First-principles data

According to PBEsol (partly with r2SCAN force constants) + T-matrix and Boltzmann transport, substitutional aluminum on the carbon site (Al_C) in 3C-silicon carbide in F-43m (defect density 1e20 cm-3, +1 charge state, 2 unpaired spins, 300 K, BTE-RTA, electron-phonon scattering not included) (remark: the same calculation in r2SCAN missed its lab check on dopants that give free carriers; the defect's scattering is probably a little low; leaves out scattering by the defect's spin or reorientation; may not be converged in the phonon mesh; rough, as its electronic state depends on the k-points; sensitive to a small gap between the defect's levels) has a phonon frequency at 50% thermal conductivity accumulation of 1.8 THz and a phonon mean-free-path threshold below which 50% of heat conduction occurs of 2300 nm.